First-principles data

compound, space group, method, avg. NN distance at the Cs site (5 neighbors) [Å]
cesium lanthanum aluminum arsenide CsLaAl2As2, "Pm, monoclinic", DFT-PBE, 3.682